Crystal & System & Functional & Remark & Initial-state O 1s binding-energy shift (relative to its element's mean in the defect-free film) [eV] & Initial-state O 1s binding-energy shift (relative to the same atom without the defect) [eV] \\
\hline
amorphous form of InGaZnO4 & O atom (bonded to 3 In and 1 Zn; 3.75 Å from the defect) at interstitial H (charge -1; as H on metal; nearest metals In at 1.8 Å, In at 2.0 Å, Ga at 2.7 Å, Zn at 2.7 Å and Zn at 3.0 Å) & r²SCAN & not checked against measurements; a learned potential made the glass; usually not the lowest form at this charge; includes a lasting rearrangement of the glass; without the cell's charged background, about 0.2 eV higher per unit of positive charge; with the core hole its sign may differ & 0.02 & -0.04 \\
In-Ga-Zn oxide (amorphous, 3:1:1 metal atomic ratio) & O atom (bonded to 2 In, 1 Ga and 1 Zn; 3.24 Å from the defect) at an O vacancy holding two H (charge +2; as one H on metal and a hydroxyl; the missing O was bonded to 3 In; nearest metals In at 1.8 Å, In at 2.5 Å, In at 2.7 Å, Zn at 3.3 Å and In at 3.5 Å) & r²SCAN & not checked against measurements; a learned potential made the glass; without the cell's charged background, about 0.2 eV higher per unit of positive charge; with the core hole its sign may differ & 0.34 & 0.17 \\